Simulation summary

* Ta-W-Ir compound TaW4Ir5 (space group P4/mmm, no. 123): DFT-r2SCAN bare plasma frequency ω_pl 7.00 eV, root-mean-square Fermi velocity 7.71 ×10⁵ m/s, resistivity–mean free path product (ρλ) 8.09 ×10⁻¹⁶ Ω m², lowest free-carrier plasma energy 5.64 eV, largest principal value of ω_p 7.58 eV, product of bulk resistivity and mean free path (ρ_0λ) along the optimal axis 6.76 ×10⁻¹⁶ Ω m²
* Y2PdPt3In2 (space group P3m1): DFT-r2SCAN modulus of elasticity in shear 39.3 GPa, E-modulus 107 GPa, Poisson's ratio ν 0.36, mass density 11.3 g/cm3, incompressibility K 127 GPa, universal anisotropy index (5G_V/G_R + K_V/K_R − 6) 0.12
* cesium nickel ruthenium chloride (CsNiRuCl6) (space group P312, no. 149): DFT-HSE06 largest sphere-integrated Ni moment magnitude 1.69 μ_B, largest sphere-integrated Ru moment magnitude 0.74 μ_B
* Rb3PO3S (space group R3c, no. 161): DFT-r2SCAN splitting of the top two valence bands 0.00 eV
* NaSrPuCl6 (space group P-31c): r²SCAN+U mean net atomic charge of Na from Bader analysis 0.89 e, mean net atomic charge of Sr from Bader analysis 1.66 e, mean net atomic charge of Pu from Bader analysis 2.08 e, mean net atomic charge of Cl from Bader analysis -0.77 e
* sodium titanium vanadium oxide (Na2TiVO5) (space group Cmc21, no. 36): r²SCAN+U shifted to the HSE06 gap direct absorption edge (α = 1 μm⁻¹) 3.32 eV, calculated onset–gap separation (E_onset − E_gap) 0.07 eV, direct absorption edge (α = 10 μm⁻¹) 3.35 eV, linear absorption coefficient (direct transitions, 589 nm) 0.00 per μm, ideal PCE at 0.5 μm absorber thickness (direct transitions only) 2.0 %
* cesium silver thorium telluride (CsAgThTe3) (space group Cmcm, no. 63): r²SCAN+rVV10 mean net atomic charge of Cs from Bader analysis 0.78 e, mean net atomic charge of Ag from Bader analysis 0.02 e, mean net atomic charge of Th from Bader analysis 2.05 e, mean net atomic charge of Te from Bader analysis -0.95 e
* Ca-Mg-Pd compound CaMg4Pd15 (space group P4/mmm, no. 123): DFT-r2SCAN mean atomic volume 15.6 Å^3/atom
* strontium chromium oxide (Sr5Cr5O14) (space group R-3m, no. 166): r²SCAN+U worst-axis ρ_0λ 162 ×10⁻¹⁶ Ω m², transport spin polarisation 100 %
* Y4Sb2AsSe (space group P2/m, no. 10): r²SCAN+rVV10 Y 4d electron count per atom (filled states) 2.0, Sb 5s electron count per atom (filled states) 1.5, E_F-referenced center of mass of the occupied Sb 5s partial DOS -9.69 eV, Sb 5p electron count per atom (filled states) 3.9, E_F-referenced center of mass of the occupied Sb 5p partial DOS -2.76 eV, As 4s electron count per atom (filled states) 1.5
* La2Ir4ZnGe3 (space group P-4m2): DFT-r2SCAN interband ε_2 at 3 eV 15, interband ε_2 at 5 eV 8.5
* Ag3GaBr2F6 (space group C2/m): DFT-r2SCAN main component V_zz of the EFG tensor at Ga -3.78 ×10²¹ V/m², gallium electric field gradient (EFG) asymmetry parameter 0.44, Ga quadrupolar coupling constant C_Q (absolute value) 15.6 MHz, highest nuclear quadrupole resonance frequency of gallium 8.06 MHz, main component V_zz of the EFG tensor at Br 28.8 ×10²¹ V/m², bromine electric field gradient (EFG) asymmetry parameter 0.55
* Y-Pd-Ga compound Y3Pd3Ga8 (space group C2/m, no. 12): DFT-r2SCAN interband ε_2 at 3 eV 15, interband ε_2 at 5 eV 8.2
* Cu3Zn(OH)6Cl2 (space group R-3m, no. 166): r²SCAN+U d_NN(O–H) 0.97 Å, d_NN(Cu–O) 1.98 Å, d_NN(Zn–O) 2.11 Å, d_NN(H–Cl) 2.12 Å
* lanthanum cerium phosphide (La5CeP6) (space group C2/m, no. 12): r²SCAN+rVV10 m(Ce) 0.80 μ_B
* Ba-Ag-In compound BaAg4In4 (space group P42/nmc, no. 137): DFT-r2SCAN average Bader volume of Ba 29.6 Å³, average Bader volume of Ag 23.9 Å³, average Bader volume of In 23.9 Å³
* Sr-Ag-Zn compound SrAg9Zn3 (space group C2/m, no. 12): DFT-r2SCAN interband ε_2 at 3 eV 3.1, interband ε_2 at 5 eV 4.2
* TbNi10Si2 (space group P4/nmm): DFT-r2SCAN width of the hyperbolic region 0.00 eV, avg. Im ε_inter for λ from 800 to 2500 nm 49
* Na2GeO3 (space group Cmc21, no. 36): DFT-HSE06 calculated bandgap energy 4.92 eV
* strontium lead tin telluride (Sr4Pb3SnTe8) (space group R-3m, no. 166): r²SCAN+rVV10 E_above_hull 36 meV per atom, cohesive energy per atom 3.74 eV per atom, mass density 6.16 g/cm3, SOC-corrected formation energy -1.158 eV per atom
* Mg-Ti-Ni-Zn compound MgTiNiZn (space group F-43m, no. 216): DFT-r2SCAN Ti 3d electron count per atom (filled states) 3.3, E_F-referenced center of mass of the occupied Ti 3d partial DOS -1.56 eV, Ni 3d electron count per atom (filled states) 8.9, E_F-referenced center of mass of the occupied Ni 3d partial DOS -1.90 eV, Zn 3d electron count per atom (filled states) 9.9, E_F-referenced center of mass of the occupied Zn 3d partial DOS -7.47 eV
* lanthanum platinum indium germanide (La3PtIn3Ge2) (space group P-62m, no. 189): DFT-r2SCAN average Bader volume of La 23.6 Å³, average Bader volume of Pt 26.6 Å³, average Bader volume of In 23.5 Å³, average Bader volume of Ge 28.3 Å³
* Y4CuTeSe2 (space group P2/m, no. 10): r²SCAN+rVV10 E_form -1.44 eV per atom
* CoTeSe2 (space group P21/m, no. 11): r²SCAN+rVV10 (remark: metallic, and in good metals electrons carry most of the heat) Pugh's ratio B/G 2.02, P-wave velocity V_P 2.83 km/s, transverse speed of sound 1.55 km/s, average sound velocity 1.73 km/s, θ_Debye 181 K, minimal lattice thermal conductivity (k_min) 0.41 W/(m·K)
* Ta-W compound Ta5W3 (space group Cmmm, no. 65): DFT-r2SCAN calculated bandgap energy 0.00 eV
* Y-Mg-Cu compound YMg4Cu (space group Cmmm, no. 65): DFT-r2SCAN electronic DOS at the Fermi energy 0.49 per eV per atom
* Li2ZrGeSe4 (space group P2/m, no. 10): DFT-r2SCAN Zr 4d electron count per atom (filled states) 2.6, Ge 4s electron count per atom (filled states) 1.9, occupied Ge 4s band center relative to the valence band maximum -6.76 eV, Ge 4p electron count per atom (filled states) 1.9, Se 4p electron count per atom (filled states) 4.7, occupied Se 4p band center relative to the valence band maximum -3.16 eV
* BaPbGa4O8 (space group Imm2): DFT-r2SCAN E_above_hull 20 meV per atom, cohesive energy per atom 4.93 eV per atom, mass density 6.01 g/cm3, SOC-corrected formation energy -2.120 eV per atom
* Y-Zr-Al compound YZr2Al6 (space group P6/mmm, no. 191): DFT-r2SCAN mean net atomic charge of Y from Bader analysis 1.33 e, mean net atomic charge of Zr from Bader analysis 1.12 e, mean net atomic charge of Al from Bader analysis -0.59 e
* tin vanadium oxide (SnVO2) (space group C2/m, no. 12): r²SCAN+U O 2p electron count per atom (filled states) 5.0, E_F-referenced center of mass of the occupied O 2p partial DOS -4.95 eV
* MgPtAu2 (space group P4/mmm): DFT-r2SCAN Re(ε) at 633 nm -11, imaginary part of the dielectric function at 633 nm 28
* Cr-Mn-Fe compound CrMn5Fe2 (space group I4/mmm, no. 139): DFT-r2SCAN free-carrier plasma energy without interband screening 2.74 eV, lowest bare plasma energy over all polarisations 2.64 eV, lowest volume plasmon energy E_p 8.38 eV, Q_LSP (−ε′/ε″) at 633 nm 0.03, solar absorptance at zero transmittance 42 %, T_vis of a 10 nm film 18 %